Calculated properties

Calculations on S on As's site in Al5As3S3 (space group Pmm2) (site 1c at 0.5 0 0.26, in the growth that favours it most) with r2SCAN with HSE06 band edges yield a formation energy at the VBM for charge state +1 of -0.85 eV, a formation energy at the VBM for charge state 0 of 1.38 eV and a formation energy at the VBM for charge state -1 of 3.64 eV.